Simulation summary

- LaO4Pa (R-3m), temperature: 300: Boltzmann equation in r²SCAN mean lattice thermal conductivity in r2SCAN at 300 K 9.3 W/(m K), lattice thermal conductivity in its worst direction at 300 K by the Boltzmann equation in r2SCAN 9.17 W/(m K), ratio of the best direction's lattice thermal conductivity to the worst's at 300 K by the Boltzmann equation in r2SCAN 1.05, mean width of the phonons, as a share of their frequency, at 300 K by the Boltzmann equation in r2SCAN 1.94 %, share of the lattice thermal conductivity that is tunnelling between modes at 300 K by the Boltzmann equation in r2SCAN 3.24 %